SevenNet-0 (machine-learned potential) predicts that N substituting for O (4-fold site) in pyrochlore Pb2Ta2O7 [Fd-3m] (1 in 28) has a substitutional energy of 4.01 eV.

GGA-PBE predicts that the Sn_Sb defect in pyrargyrite Ag₃S₃Sb (site fraction 1/6) has a substitutional energy of 0.10 eV.

PET-OMat-S (machine-learned potential) predicts that the Se_Te defect in InTe [I4/mcm, no. 140] (site fraction 1/16) has a substitutional energy of -0.25 eV.

LDA gives the Ga_Si defect (next to 2 C) in C₃GeSi₄ [Pmm2, no. 25] (site fraction 1/16) (remark: doubtful: it includes the strain energy of another functional's geometry) a substitutional energy of -0.49 eV.